Simulation summary

We ran PBEsol ΔSCF on r2SCAN+rVV10 geometries on a Cl atom (in Cl4Hf; bonded to Hf; Cl-Hf 2.37 Å) of reacted HfCl4 (turned into Cl4H2HfS (with H2S from the slab, on S and Zn)) on zinc-blende ZnS(110) with one H2S per outermost Zn, two thirds intact and one third as SH + H (0.82 nm⁻² coverage) (remark: its lab check passed, but had no case like this; the surface is metastable, as it has a lower form; other products may be lower) and found that its Cl 2p3/2 core-level binding energy (CLBE, from the surface's pre-adsorption vacuum level, aligned to one measured peak) is 203.86 eV. We ran HSE06 ΔSCF on r2SCAN+rVV10 geometries on a Cl atom (in ClSb; bonded to Sb) of the adsorbed product of the step O-H* + O-SbCl2* → (O)2SbCl* + HCl (earlier: SbCl3 binds at O-H and loses Cl as HCl) on amorphous SiO2 with 4.1 OH per nm² (coverage 0.69 per nm²) (remark: its lab check passed, but had no case like this; one small patch, and a learned potential made the glass; the surface is metastable, as it has a lower form; the product may have lower forms; less sure, as electrons probably drifted into a level that the hole pulls down) and found that its Cl 2p3/2 core-level binding energy (CLBE, from the surface's pre-adsorption vacuum level, aligned to one measured peak) is 204.97 eV. When a Cl atom (in Cl3Hf; bonded to Hf, and to Ga of the surface; one of 2 alike) of reacted HfCl4 (split into Cl3Hf (on Ga and O) and Cl (on Ga)) on bare β-Ga2O3(010) (coverage 0.73 per nm²) is calculated with PBEsol ΔSCF on r2SCAN+rVV10 geometries (remark: its lab check passed, but had no case like this; the surface is metastable, as it has a lower form; other products may be lower), the Cl 2p3/2 core-level binding energy (CLBE, from the surface's pre-adsorption vacuum level, aligned to one measured peak) is 204.71 eV. We ran HSE06 ΔSCF on r2SCAN+rVV10 geometries on a Cl atom (bonded to Si of the surface; one of 2 alike) of reacted AlCl3 (split into AlCl (on N) and 2 × Cl (on Si)) on clean β-Si3N4(10-10) surface (0.76 nm⁻² coverage) (remark: its lab check passed, but had no case like this; other products may be lower) and found that its Cl 2p3/2 core-level binding energy (CLBE, from the surface's pre-adsorption vacuum level, aligned to one measured peak) is 205.47 eV. When a Cl atom (bonded to W, and to Hf of the surface) of intact adsorbed WCl6 on amorphous HfO2 surface with OH at an areal density of 6.7 nm⁻² (0.84 nm⁻² coverage) is calculated with PBEsol ΔSCF on r2SCAN+rVV10 geometries (remark: its lab check passed, but had no case like this; one small patch, and a learned potential made the glass; at best metastable, as a reacted form is lower; a bond of the surface opens), the Cl 2p3/2 core-level binding energy (CLBE, from the surface's pre-adsorption vacuum level, aligned to one measured peak) is 202.50 eV. When a Cl atom (bonded to Zr; one of 2 alike) of intact adsorbed ZrCl4 on AlN(0001) with 3/4 ML of F (1 ML = one per top-layer Al atom) (1.00 nm⁻² coverage) is calculated with PBEsol ΔSCF on r2SCAN+rVV10 geometries (remark: its lab check passed, but had no case like this; the slab has an unscreened polarization field; the slab's own field lowers the top's lines by roughly 0.55 eV against the substrate's; a bond of the surface opens), the Cl 2p3/2 core-level binding energy (CLBE, from the surface's pre-adsorption vacuum level, aligned to one measured peak) is 204.92 eV. When a Cl atom (in a molecule with no bond to the surface; bonded to 3 F) of intact adsorbed ClF3 on silicon (100) surface (2×1) whose dimers each carry one hydrogen atom and one OH group, with all the groups on the same side of the row (0.85 nm⁻² coverage) is calculated with r2SCAN ΔSCF on r2SCAN+rVV10 geometries (remark: the surface is metastable, as it has a lower form; at best metastable, as a reacted form is lower; less sure, as electrons probably drifted into a level that the hole pulls down; a charge-transfer final state, so the main line may lie higher; functionals disagree widely), the Cl 2p3/2 core-level binding energy (CLBE, from the surface's pre-adsorption vacuum level, aligned to one measured peak) is 207.16 eV. When a Cl atom (in Cl3Ti; bonded to Ti; one of 3 alike) of the adsorbed product of the step Si-H* + TiCl4 → Si-TiCl3* + HCl on H/Si0.5Ge0.5(100)-(2×1) with two H per dimer, one on each atom (0.82 nm⁻² coverage) is calculated with r2SCAN ΔSCF on r2SCAN+rVV10 geometries (remark: its lab check passed, but had no case like this; one random arrangement of the alloy; the product may have lower forms; less sure, as electrons probably drifted into a level that the hole pulls down), the Cl 2p3/2 core-level binding energy (CLBE, from the surface's pre-adsorption vacuum level, aligned to one measured peak) is 203.83 eV. When a Cl atom (bonded to Al, and to Ga of the surface) of intact adsorbed AlMe2Cl on bare GaAs(110) (coverage 0.74 per nm²) is calculated with PBEsol ΔSCF on r2SCAN+rVV10 geometries (remark: its lab check passed, but had no case like this), the Cl 2p3/2 core-level binding energy (CLBE, from the surface's pre-adsorption vacuum level, aligned to one measured peak) is 204.00 eV. We ran r2SCAN ΔSCF on r2SCAN+rVV10 geometries on a Cl atom (bonded to Al of the surface; accepting an H bond from O) of reacted SiH2Cl2 (split into ClH3OSi (with OH from the slab, with no bond to the surface) and Cl (on Al)) on hydroxylated α-Al2O3(0001) surface with 5.1 terminal and 5.1 bridging OH groups per nm² (0.73 nm⁻² coverage) (remark: its lab check passed, but had no case like this; other products may be lower) and found that its Cl 2p3/2 core-level binding energy (CLBE, from the surface's pre-adsorption vacuum level, aligned to one measured peak) is 204.59 eV. We ran PBEsol ΔSCF on r2SCAN+rVV10 geometries on a Cl atom (in Cl2HOTi; bonded to Ti; one of 2 alike) of the adsorbed product of the step O-TiCl3* + H2O → O-TiCl2(OH)* + HCl (earlier: TiCl4 binds at O-H and loses Cl as HCl) on amorphous InGaZnO4 with 6.9 OH per nm² (coverage 0.86 per nm²) (remark: its lab check passed, but had no case like this; one small patch, and a learned potential made the glass; the surface is metastable, as it has a lower form; the product may have lower forms) and found that its Cl 2p3/2 core-level binding energy (CLBE, from the surface's pre-adsorption vacuum level, aligned to one measured peak) is 203.43 eV. We ran PBEsol ΔSCF on r2SCAN+rVV10 geometries on a Cl atom (in Cl3Ti; bonded to Ti; accepting an H bond from O; Cl-Ti 2.46 Å) of the adsorbed product of the step O-H* + TiCl4 → O-TiCl3* + HCl on hydroxylated MgO(111) surface with 13.1 bridging OH groups per nm² (1.09 nm⁻² coverage) (remark: its lab check passed, but had no case like this; the product may have lower forms) and found that its Cl 2p3/2 core-level binding energy (CLBE, from the surface's pre-adsorption vacuum level, aligned to one measured peak) is 200.64 eV. We ran PBEsol ΔSCF on r2SCAN+rVV10 geometries on a Cl atom (in Cl3Mo; bonded to Mo, and to 2 Cu of the surface) of the adsorbed product of the step MoCl4* → MoCl3* + Cl* (earlier: MoCl5 dissociates at its bond to Cl) on bare Cu(111) (coverage 1.14 per nm²) (remark: its lab check passed, but had no case like this; the product may have lower forms) and found that its E_B(Cl 2p3/2) (E_F = 0, calibrated to one experimental line) is 198.61 eV. We ran PBEsol ΔSCF on r2SCAN+rVV10 geometries on a Cl atom (in ClH2Si; bonded to Si) of the adsorbed product of the step O-H* + SiH2Cl2 → O-SiH2Cl* + HCl on hydroxylated anatase TiO2(001) at a terminal OH coverage of 4.7 nm⁻² (0.78 nm⁻² coverage) (remark: its lab check passed, but had no case like this; the real surface's full reconstruction is left out; the product may have lower forms) and found that its Cl 2p3/2 core-level binding energy (CLBE, from the surface's pre-adsorption vacuum level, aligned to one measured peak) is 205.07 eV. We ran r2SCAN ΔSCF on r2SCAN+rVV10 geometries on a Cl atom (bonded to In of the surface) of reacted HfCl4 (split into Cl3Hf (on In and O) and Cl (on In)) on hydroxylated bixbyite In2O3(111) substrate with 3.4 × 10¹⁴ bridging OH groups/cm² (0.56 nm⁻² coverage) (remark: its lab check passed, but had no case like this; other products may be lower) and found that its Cl 2p3/2 core-level binding energy (CLBE, from the surface's pre-adsorption vacuum level, aligned to one measured peak) is 202.05 eV. When a Cl atom (in Cl2Ti; bonded to Ti, and to Zn of the surface) of the adsorbed product of the step TiCl3* → TiCl2* + Cl* (earlier: TiCl4 dissociates at its bond to Cl) on bare wurtzite ZnO(10-10) (coverage 0.75 per nm²) is calculated with r2SCAN ΔSCF on r2SCAN+rVV10 geometries (remark: its lab check passed, but had no case like this; the product may have lower forms), the Cl 2p3/2 core-level binding energy (CLBE, from the surface's pre-adsorption vacuum level, aligned to one measured peak) is 203.81 eV.